First-principles data

[PBE+D3(BJ)] SnGeBiSb3Te8 [Cm, No. 8]: ΔH_mix relative to SnGeBi4Te8 (Cm) and SnGeSb4Te8 (Cm) = 1.784 meV/atom